1T-HfS2 [P-3m1], Sc substituting for Hf, under +3% of biaxial strain in the (0001) plane, 1 in 9 by DFT-HSE06 (remark: doubtful) -> cell spin magnetic moment 1 μ_B